First-principles data

At the r2SCAN+rVV10 level, polar Pca2₁ ZrO2 containing Mg on 3.12% of cation sites together with compensating O-site vacancies on 1.56% of O sites (uniform switching with polar-spacer interchange, (001) film, ε_biax = -3%, one quasirandom Zr31MgO63 cell) shows a V/N_cation at the transition state of 32.52 Å³ and a theoretical bandgap energy (at the transition state) of 4.2 eV.

At the optB88-vdW//rev-vdW-DF2 level, the reaction CH3N* → CH3* + N* on Ru/Si-terminated CsCl-type RuSi(110) (remark: the same calculation in rev-vdW-DF2 missed its lab check) shows an intrinsic activation energy of the surface step, from the adsorbed reactant of 1.89 eV.

At the r2SCAN+rVV10 level, N2 adsorbed on bare bixbyite Y2O3(111) (coverage 0.52 per nm², intact) shows an adsorbate charge state from Bader charge analysis (net charge, electron gain negative) of -0.03 e and an adsorbate-induced shift of the vacuum level of -0.06 eV.

At the DFT-HSE06 level, Zr at an interstitial site in Ge (ground-state configuration along the migration path) (remark: the same calculation in r2SCAN missed its lab check) shows a minimum eigenvalue of the elastic dipole tensor P(q = +2), electron chemical potential at the VBM (positive for a defect that expands the host) of 9.9 eV, an intermediate principal component of the defect elastic dipole in charge state +2, Fermi energy at the valence-band maximum, positive for a defect that expands the host of 9.9 eV and a largest principal elastic dipole component, q = +2, Fermi level referenced to and set at the VBM (positive sign for lattice dilation) of 12.3 eV.

At the r2SCAN+rVV10 level, P at an interstitial site in hexagonal MoTe2 shows a Bader charge of the P atom in charge state +1 of -0.44 e and a Bader charge of the P atom in charge state -1 of -0.60 e.

At the HSE06-D3(BJ)//r2SCAN+rVV10 level, the reaction O-H* + HfCp(NMe2)3 → O-Hf(C5H5)(NMe2)2* + HNMe2 (HfCp(NMe2)3 = (cyclopentadienyl)tris(dimethylamido)hafnium) at a full inhibitor layer of trimethoxy(phenyl)silane (bound by SiPh(OMe)3 + H* → SiC8H11O2* + CH4O; 2.1 per nm²) on amorphous SiO2 with 4.1×10¹⁴ OH/cm² (supercell area of 1.45 nm²) (remark: not checked against measurements; an unconfirmed saddle; one patch of a glass that a learned potential made; the slab has a lower form) shows a ΔE_TS (vs. separated reactants) of 0.37 eV, an activation barrier from the adsorbed state of 1.17 eV and a transition-state energy difference between the inhibited and uninhibited surfaces (inhibited − uninhibited, each at its best site) of 2.03 eV.

According to HSE06 on r2SCAN geometries, an O atom (bonded to 2 In and 1 Ga at 1.85 to 2.05 Å) in amorphous In-Ga-Zn oxide (In:Ga:Zn = 4:1:1) (defect-free, quenched sample 2) (remark: such values missed their lab check; a learned potential made the glass) has a ¹⁷O quadrupole coupling constant (C_Q) of 4.74 MHz.

At the r2SCAN-D4//ωB97X-D3(BJ) level, the gas-phase silylation Al(CH3CH(CH3)O)(CH3)2 + SiH4 → Al(CH3CH(CH3)O)(SiH3)(CH3) + CH4 (remark: not checked against measurements) shows a Δ‡H at 298 K (singlet PES, referenced to separated reactants) of 120.4 kJ/mol.

According to r2SCAN on r2SCAN+rVV10 geometries, one He atom in Si27C18O45H54 model of porous organosilicate glass (SiCOH) with two methyls for every three silicon atoms (min.-energy site, 1 cell, d(center–nearest atom) = 3.29 Å in pristine glass, min. contact d(He···O) = 3.29 Å) (remark: not checked against measurements; the glass is a bond-switching model) has an incorporation energy E_inc (free-gas reference, negative means bound) of 0.00 eV.

According to PBE0-D3(BJ), the gas-phase reaction RuCp2 + HF → RuCpF + CpH has a transition-state imaginary wavenumber (magnitude) of 1001 1/cm, a d_TS(F-H), breaking bond of 1.199 Å, a d_TS(Ru-C), breaking bond of 2.904 Å, a R_TS(C-H) for bond formation of 1.328 Å and a R_TS(Ru-F) for bond formation of 2.130 Å.

According to PBE0-D3(BJ) on r2SCAN+rVV10 geometries, one Kr atom in sp²-bonded amorphous BN (min.-energy site, 1 cell, d(center–nearest atom) = 2.87 Å in pristine glass, min. contact d(Kr···N) = 3.05 Å) (remark: not checked against measurements; the glass is a bond-switching model) has an incorporation energy E_inc (free-gas reference, negative means bound) of 0.07 eV.

At the r2SCAN on HSE06 geometries level, a substitutional Cu impurity in cubic diamond (C) (charge 0, spin 3/2, about Td symmetry, nucleus: Cu with 4 C at 1.79 Å, part of the defect and with the most spin) (remark: not checked against measurements) shows a copper-63 quadrupolar coupling constant of 0.00 MHz.

At the DFT-PBEsol level, B2 LuPd (DFT-r2SCAN optimised crystal structure) shows a specific Sharvin conductance, (001) plane of 0.796 ×10¹⁵ S/m², a specific Sharvin conductance, (110) plane of 0.897 ×10¹⁵ S/m² and a specific Sharvin conductance, (111) plane of 0.938 ×10¹⁵ S/m².

At the HSE06 on r2SCAN geometries level, an O atom (bonded to 3 In and 1 Zn; 3.10 Å from the defect) at an O vacancy holding one H (charge +1; as H on metal; the missing O was bonded to 2 In, 1 Ga and 1 Zn; nearest metals In at 2.1 Å, Zn at 2.2 Å, In at 2.2 Å, Ga at 2.5 Å and Zn at 3.0 Å) in a-InGaZnO (In:Ga:Zn = 2:1:1) (remark: such values missed their lab check; a learned potential made the glass; the sign means little, as η is near 1) shows a ¹⁷O quadrupole coupling constant (C_Q) of 2.10 MHz.

At the binary-encounter-Bethe (BEB) theory on Hartree-Fock orbitals with an ωB97M-V threshold level, gaseous InMe(PH3) (name: methyl(phosphine)indium) (remark: not checked against measurements) shows a total EI cross section (50 eV) of 12.5 Å², a total EI cross section (70 eV) of 12.7 Å², a total EI cross section (100 eV) of 12.0 Å², a total EI cross section (200 eV) of 9.30 Å², a total EI cross section (500 eV) of 5.43 Å² and a total EI cross section (1000 eV) of 3.30 Å².

At the DFT-r2SCAN level, Sc-substituted wurtzite GaN (41.7% of all cation sites) with substitution limited to every second c-plane cation layer (σ = 0, Ga28Sc20N48 supercell) (remark: not checked against measurements) shows a squared thickness-mode coupling factor k_t² of 6.5 %.

At the r2SCAN ΔSCF on r2SCAN+rVV10 geometries level, a C atom (in C6H18N3Zr; bonded to 3 H and N; C-N 1.45 Å) of reacted ZrCp(NMe2)3 (split into C6H18N3Zr (on Al and O) and C5H5 (on Al)) on bare α-Al2O3 (0001) substrate (coverage 0.73 × 10¹⁴ cm⁻²) (remark: not checked against measurements; other products may be lower) shows a C 1s core-level shift relative to C bonded to 3 H and N in gas-phase ZrCp(NMe2)3 of -0.77 eV, an initial-state part of the C 1s shift (relative to C bonded to 3 H and N in gaseous ZrCp(NMe2)3) of 0.04 eV and a final-state (screening) part of the C 1s shift (relative to C bonded to 3 H and N in gaseous ZrCp(NMe2)3) of -0.81 eV.

According to optB88-vdW//r2SCAN+rVV10, tetrakis(dimethylamido)hafnium adsorbed on a full inhibitor layer of isopropanol (bound by iPrOH → C3H7O* + ½ H2; 3.8 per nm²) on Ru (0001), bare (supercell area of 1.57 nm²) (remark: not checked against measurements) has a non-dissociative adsorption energy (negative if bound) of -0.78 eV.

At the a collision-limit estimate on ωB97M-V//PBE0-D3(BJ) level, the gas-phase reaction AlF3(OH2) → AlF3 + H2O (remark: not checked against measurements) shows a log10 of the upper limit to the high-pressure-limit rate constant (s⁻¹) at 200 °C of 2.9, a log10 of the upper limit to the high-pressure-limit rate constant (s⁻¹) at 300 °C of 5.3 and a log10 of the upper limit to the high-pressure-limit rate constant (s⁻¹) at 400 °C of 6.9.

According to DFT-HSE06, polar orthorhombic (Pca21) Hf0.5Zr0.5O2 with Pb on 3.12% of the cation sites and compensating vacancies on 1.56% of the O sites (stress-free, one quasi-random Zr16Hf15PbO63 cell, single domain, axis 1 the long one and 3 along the polarization as counted from fluorite) (remark: not checked against measurements) has a piezoelectric modulus e33 of -1.24 C/m², a piezoelectric modulus e31 of -1.92 C/m², a piezoelectric modulus e32 of -1.66 C/m², a piezoelectric modulus e15 of -0.32 C/m² and a piezoelectric modulus e24 of 0.57 C/m².

At the PBEsol + Boltzmann transport with a constant mean free path level, α2-Au3Zn (DFT structure at the r2SCAN level, a axis longest and c shortest) (remark: the same calculation in r2SCAN missed its lab check) shows a 295 K Hall concentration (unsigned, from the mean Hall coefficient) of 1.36 ×10²² cm⁻³ and a carrier Hall mobility normalised to a mean free path of 1 nm at 295 K of 2.31 cm² V⁻¹ s⁻¹.

According to r2SCAN+rVV10, Dy-doped orthorhombic Pbcn HfO2 with 6.25% of cation sites doped and charge-compensating O vacancies on 1.56% of O sites (stress-free, Hf30Dy2O63 SQS supercell, one configuration) (remark: not checked against measurements; 4f levels left out) has a theoretical bandgap energy (counting any defect levels) of 3.9 eV.

According to B2GP-PLYP-D3(BJ)//ωB97X-D3(BJ), the gas-phase dissociative ionization e⁻ + SnMeI → SnMe + I⁺ + 2 e⁻ (remark: not checked against measurements) has a thermochemical threshold at 0 K of 13.14 eV.

At the LC-ωPBE-D3(BJ)/SMD//B3LYP-D4 level, the aqueous reaction of water with the SiO2 model cluster Si(OSiH3)2Cl-OSiH3 that breaks the Si–O bond (3 additional explicit water molecules, pure water, associative mechanism) (remark: this method missed its lab check; in ωB97M-V/SMD it lies below a neighboring minimum, so is no barrier from that side) shows a free energy of the H-transfer transition state TS3 relative to the isolated reactants at 25 °C of 55.8 kJ/mol.

At the DFT-r2SCAN level, β-Ga2O3 (C2/m) containing Sn_Ga defects at 9.5×10²⁰ cm⁻³ (2.5% of all Ga sites) (ordered array of neutral impurities, 6 nearest-neighbor O, pure host's r2SCAN lattice, spin-orbit coupling neglected) (remark: the same calculation in HSE06 missed its lab check) shows a theoretical energy gap change of the dopant-free host with an equal number of excess electrons in a homogeneous neutralizing background of -0.012 eV, an absorption-edge blueshift for the pristine host with as many added electrons and a uniform compensating background of 1.039 eV, an optical mass m_opt with the donors replaced by host atoms and jellium at the same free-electron count of 0.425 mₑ and a Drude plasma frequency of the pristine host with the same electron concentration and a uniform compensating background of 1.76 eV.

According to rev-vdW-DF2 on r2SCAN+rVV10 geometries, one N2 molecule in vitreous AlN (min.-energy site, 1 cell, d(center–nearest atom) = 2.27 Å in pristine glass, min. contact d(N···Al) = 2.11 Å) (remark: not checked against measurements; a learned potential made the glass; for the intact gas, which may also react with the glass; the gas is partly an ion, which semilocal DFT favours) has an incorporation energy E_inc (free-gas reference, negative means bound) of 2.90 eV.

According to r2SCAN molecular dynamics, one impact of a neutral 5 eV F atom on bare Cu(111) (incident along the normal, aimed at a point 0.1 Å from the highest Cu atom, on a line that passes 0.10 Å from Cu at the top and 1.36 Å from Cu 2.1 Å below the top, slab at 0 K, depths below the host's highest atom, negative above it) (remark: one trajectory, not a mean) has a distance between the projectile and the closest atom at time 1.1 fs of 2.81 Å, a distance between the projectile and the closest atom at time 8.4 fs of 2.17 Å, a distance between the projectile and the closest atom at time 15.2 fs of 1.53 Å, a distance between the projectile and the closest atom at time 20.1 fs of 1.29 Å, a distance between the projectile and the closest atom at time 29.2 fs of 1.98 Å and a distance between the projectile and the closest atom at time 40.9 fs of 2.98 Å.

According to a collision-limit estimate on r2SCAN-D4//PBE0-D3(BJ), the gas-phase reaction SiH3(hmds) → SiH3 + hmds (hmds: bis(trimethylsilyl)amido) (remark: not checked against measurements) has a log10 of the upper limit to the high-pressure-limit rate constant (s⁻¹) at 200 °C of -25.8, a log10 of the upper limit to the high-pressure-limit rate constant (s⁻¹) at 300 °C of -17.9 and a log10 of the upper limit to the high-pressure-limit rate constant (s⁻¹) at 400 °C of -12.4.

According to ωB97M-V//r2SCAN+rVV10, MeSO3H adsorbed on amorphous HfO2 with 6.7 OH per nm² (associative (non-dissociative) adsorption at 0.84 nm⁻²) (remark: not checked against measurements; one small patch, and a learned potential made the glass; at best metastable, as a reacted form is lower in r2SCAN+rVV10) has an electronic adsorption energy ΔE_ads, exothermic negative of -1.17 eV.

According to HSE06-D3(BJ)//r2SCAN+rVV10, the reaction Zn* + Hdmae(g) → Zn(dmae)* + H* (on O) (dmae = 2-dimethylaminoethoxide) at a top Zn atom (originally bonded to 3 O) on clean wurtzite ZnO(10-10) surface (cell area 1.34 nm²) (remark: not checked against measurements) has an energy of reaction for ligand uptake of -2.27 eV.

According to DFT-r2SCAN, an O atom (bonded to 1 Ga and 2 Zn; 3.25 Å from the defect) at an O vacancy (charge 0; the missing O was bonded to 1 In and 2 Zn; nearest metals Zn at 1.6 Å, Zn at 1.7 Å, In at 1.9 Å, Zn at 3.0 Å and Zn at 3.0 Å) in a-InGaZnO (In:Ga:Zn = 1:3:6) (remark: such values missed their lab check; a learned potential made the glass) has a ¹⁷O quadrupole coupling constant (C_Q) of 5.97 MHz and an EFG asymmetry parameter η of 0.10.

At the HSE06 on r2SCAN geometries level, a Ga atom (neighbours O at 1.81, 1.84, 1.86 and 1.91 Å; nearest metal Zn at 3.10 Å; 2.97 Å from the defect) at interstitial H (charge 0; as H on metal; nearest metals Zn at 1.6 Å, In at 2.0 Å, Zn at 2.5 Å, Zn at 2.7 Å and Ga at 3.0 Å) in amorphous-phase InGaZnO4 (remark: a learned potential made the glass; the structure isn't a minimum in HSE06; this method's Ga and In couplings were 30 to 70% too small in two measured radicals; the isotropic part lacks core polarization; this form is never the stable one in HSE06) shows an a_iso for ⁶⁹Ga of -20.2 MHz, a principal ⁶⁹Ga hyperfine coupling constant of smallest magnitude of -19.9 MHz, an intermediate-magnitude principal component of the gallium-69 hyperfine interaction of -20.0 MHz and a largest-magnitude ⁶⁹Ga A-tensor principal component of -20.6 MHz.